Calculated properties

Hg3Te2S(11-20) [P3m1, No. 156]
functional: r2SCAN+rVV10
ionization energy: 5.23 eV

Cs2ZrF6(0001) [P-3m1, No. 164]
functional: r2SCAN
ionization energy: 8.26 eV

spinel MnFe2O4(100) [Fd-3m, No. 227]
functional: r2SCAN+U
ionization energy: 5.17 eV

Ag2PbP2O7(01-1) [P-1, No. 2]
functional: r2SCAN
ionization energy: 6.38 eV

MgSb2O6(110) [P42/mnm, No. 136]
functional: r2SCAN
ionization energy: 7.68 eV

BaCaBiF7(12-1) [P21/c, No. 14]
functional: r2SCAN+rVV10
ionization energy: 7.58 eV

Ga4GeSb2Se(102) [I-42m, No. 121]
functional: r2SCAN+rVV10
ionization energy: 4.92 eV

RbCu2I3(010) [Cmcm, No. 63]
functional: r2SCAN+rVV10
ionization energy: 5.18 eV